Simulation summary

HfTa3C2As2 [P3m1] was studied in r²SCAN, where its d$_{NN}$(Ta–C) equals 2.23 Å, its d$_{NN}$(Hf–C) equals 2.28 Å and its d$_{NN}$(Ta–As) equals 2.64 Å.